First-principles data

Compound  Space group  Case  Functional  Relative surface-state contribution to the ballistic conductance (states with over 75% weight within 5 Å of the surface) [%]
cubic NTa  Fm3̄m  unsupported 2.92-nm-thick nanosheet with (111) faces, made, 23 atomic layers thick, Ta-terminated top and bottom, current in the [101̄] direction at 300 K, site-projected within atomic spheres  r²SCAN  0.0
orthorhombic Si₂Zr  Cmcm  unsupported 3.22-nm-thick nanosheet with (010) faces, made, 21 atomic layers, Si termination top and bottom, bulk-truncated d12(Si–Zr) = 2.14 Å, 300 K, I ∥ [001], site-projected within atomic spheres  r²SCAN  39